Computed values

Sc2CuGa2 in P4/mbm, tetragonal was studied in r2SCAN+rVV10, where its DOS near EF (about ±0.4 eV) equals 0.586 states/eV per atom.